DFT results

reconstruction of the F-bearing fluorinated (10-10) face of hexagonal wurtzite ZnO, after HF adsorption (0.7 molecules nm⁻²), removal of one surface atom as ZnF2(g), 1.34 nm² cell
functional: RPBE//r²SCAN+rVV10
remark: not checked against measurements; a rebuilt layer, which a real surface needn't reach; an upper bound
E_rem, lowest value among the sites found, any ligands sourced from the surface: 2.40 eV

I/Ru(10-10) with 8.7 I atoms nm⁻² adsorbed on the originally clean surface, removal of one surface atom as RuI(g), 0.92 nm² cell
functional: RPBE//r²SCAN+rVV10
remark: not checked against measurements; an upper bound; its electronic state is in doubt; r2SCAN+rVV10's magnetism here may be an artefact
E_rem, lowest value among the sites found, any ligands sourced from the surface: 5.14 eV

rutile SnO2 (110), bare to start, with adsorbed H at 9.3 per nm², removal of one surface atom as H2O(g), 1.29 nm² cell
functional: HSE06//r²SCAN+rVV10
remark: not checked against measurements; a rebuilt layer, which a real surface needn't reach; an upper bound; sensitive to the slab's thickness
E_rem, lowest value among the sites found, any ligands sourced from the surface: 0.55 eV

Ge(110):H with one H on every top-layer Ge atom, plus 1.5 adsorbed H per nm², removal of one surface atom as GeH2(g), 1.36 nm² cell
functional: r²SCAN+rVV10
remark: not checked against measurements; a rebuilt layer, which a real surface needn't reach; an upper bound
E_rem, lowest value among the sites found, any ligands sourced from the surface: 4.15 eV

β-Si3N4(0001) (6.0 OH/nm², 6.0 NH/nm²) after uptake of 4.0 HCl/nm², removal of one surface atom as NH3(g), 1.50 nm² cell
functional: r²SCAN+rVV10
remark: not checked against measurements; a rebuilt layer, which a real surface needn't reach; an upper bound; the starting surface has a lower form
E_rem, lowest value among the sites found, any ligands sourced from the surface: 1.77 eV

O/Au(111) with 1.1 O atoms nm⁻² adsorbed on the originally clean surface, removal of one surface atom as Au(g), 0.87 nm² cell
functional: RPBE//r²SCAN+rVV10
remark: not checked against measurements; an upper bound
E_rem, lowest value among the sites found, any ligands sourced from the surface: 3.04 eV

initially clean GaAs(110) after adsorption of 13.3 H atoms per nm², removal of one surface atom as AsH3(g), 1.35 nm² cell
functional: RPBE//r²SCAN+rVV10
remark: not checked against measurements; a rebuilt layer, which a real surface needn't reach; an upper bound
E_rem, lowest value among the sites found, any ligands sourced from the surface: -0.06 eV

initially clean ZrN(100) after adsorption of 1.2 Cl atoms per nm², removal of one surface atom as ZrCl(g), 0.84 nm² cell
functional: r²SCAN+rVV10
remark: not checked against measurements; an upper bound
E_rem, lowest value among the sites found, any ligands sourced from the surface: 8.70 eV